compound; symmetry; functional; result
Mg2Au4ZnAl; #166; r2SCAN; formation energy from the elements -0.46 eV per atom
MnPd5S; P4/mmm; r2SCAN; bulk modulus B 156 GPa